Simulation summary

Compound; Method; Shortest bond from adsorbate C to surface Ru [Å]; Shortest bond from adsorbate H to surface Ru [Å]; Shortest bond from adsorbate O to surface Ru [Å]; Longest C-C bond length within the adsorbate [Å]; C-H bond length within the adsorbate [Å]; C-O bond length within the adsorbate [Å]
CH3C(O)CCHC(CCH)CH(C)CH2 adsorbed on the Ru(10-15) surface; rev-vdW-DF2; 1.95; 1.98; 1.99; 1.53; 1.16; 1.34